r²SCAN predicts that monoclinic C$_3$CdN$_6$Zn$_2$ [#12] has a mean distance from Cd to its 6 nearest neighbours of 2.351 Å and a mean distance from Zn to its 6 nearest neighbours of 2.187 Å.
r²SCAN predicts that orthorhombic ordered Rb$_2$KAu$_2$Br$_{0.5}$Cl$_{0.5}$ [#44] has a mean distance from K to its 8 nearest neighbours of 3.473 Å.
r²SCAN gives trigonal Al$_3$IrTi [#156] an energy of formation of -0.55 eV per atom.
GGA-PBEsol predicts that rhombohedral CaSeTeY [#160] has a density of states within about 0.2 eV of the Fermi level of 0.392 states/eV per atom, a mean Fermi velocity of 5.773 10⁵ m/s, a shear modulus (Hill average) of 35.39 GPa, a Young's modulus (Hill average) of 88.62 GPa, an elastic constant C11 of 104.5 GPa and an elastic constant C12 of 29.25 GPa.
r2SCAN+D3(BJ) gives CaGaH5 [P21] (+1% biaxial strain in the (001) plane) an energy relative to the unstrained cell of 0.540 meV/atom and a mean in-plane stress, positive in tension of 0.834 GPa.
r²SCAN gives Ag2ZnSnTe4 [I-4] (+1.5% biaxial strain in the (001) plane) an energy relative to the unstrained cell of 1.890 meV/atom and a mean in-plane stress, positive in tension of 0.617 GPa.
r²SCAN predicts that TaZnAl2 [I-4m2] has a density of 8.059 g/cm³, a mean distance to the nearest neighbour of 2.662 Å, a lattice constant a of 3.765 Å, a lattice constant c of 8.730 Å and a mean distance from the Ta site to its 12 nearest neighbours of 2.809 Å.
r²SCAN predicts that triclinic AlBr$_6$Rb [#1] (remark: doubtful) has a mean electron mass of 2.15 electron masses.
DFT-LDA predicts that tetragonal CsNbO$_4$Rb$_2$ [#121] (remark: doubtful: it includes the strain energy of another functional's geometry) has an energy of formation of -2.41 eV per atom.
GGA-PBEsol predicts that cubic Al$_4$N$_3$P [#215] (at 12 GPa) has a volume of 11.8 Å³ per atom.
r2SCAN+D3(BJ)-ATM predicts that tetragonal CsFH$_2$Sr [#123] (at 1 GPa) has a volume of 21.3 Å³ per atom.
r²SCAN gives monoclinic AgHg$_2$LuS$_2$Se$_2$ [#8] (remark: without LO-TO splitting) a top optical phonon of 292 cm⁻¹.
SevenNet-l3i5 (machine-learned potential) gives tetragonal AgCu$_2$SbTe$_4$ [#121] (remark: without LO-TO splitting) a top optical phonon of 165 cm⁻¹.
r²SCAN predicts that Ga2AlNAs2 [Cm] has a bulk modulus of 95 GPa.
GGA-PBEsol predicts that Ag2ZnIn [Fmmm] has a density of states within about 0.4 eV of the Fermi level of 0.282 states/eV per atom.
HISS gives rhombohedral Cl$_6$LaRb$_3$ [#148] an elastic constant C33 of 16.00 GPa, an elastic constant C44 of 5.92 GPa, a Poisson's ratio (Hill average) of 0.327, a longitudinal speed of sound in a polycrystal of 2.804 km/s, a transverse speed of sound in a polycrystal of 1.422 km/s and an elastic Debye temperature of 140.5 K.